Calculated properties

According to HSE, the (110) facet of Ag1 In1 Se1 Te1 (#9) (Ag termination above Te, from the bulk band edges) has an ionization energy of 5.60 eV.
According to HSE, the (11-1) surface of AgTiO(AsO4) (C2/c) (ending in Ag over O, from the bulk band edges) has an ionization energy of 7.74 eV.